Calculated properties

Compound & Symmetry & Case & Functional & Remark & Substitution energy E_sub [eV] \\
\hline
auricupride (AuCu3) & - & Re atom occupying an Au lattice site, substitution level 1/8 & hybrid DFT (HSE06) & - & 2.56 \\
SrSiO3 & Pm-3m & Ba substituting for Sr, 1 in 8 & DFT (r2SCAN) & - & 1.52 \\
NaInSe2 & R-3m & Hg atom occupying an In lattice site, substitution level 1/7 & DFT-LDA & doubtful: it includes the strain energy of another functional's geometry & 1.81 \\
HfCoNiSi3 & R3m & Al atom occupying a Ni lattice site, substitution level 1/4 & AM05 & doubtful: it includes the strain energy of another functional's geometry & 0.85 \\